Q: What does DFT (r2SCAN) give for a LuBiO<sub>3</sub>(10-10) slab (R3c, no. 161)?
A: The specific surface energy is 1.00 J/m².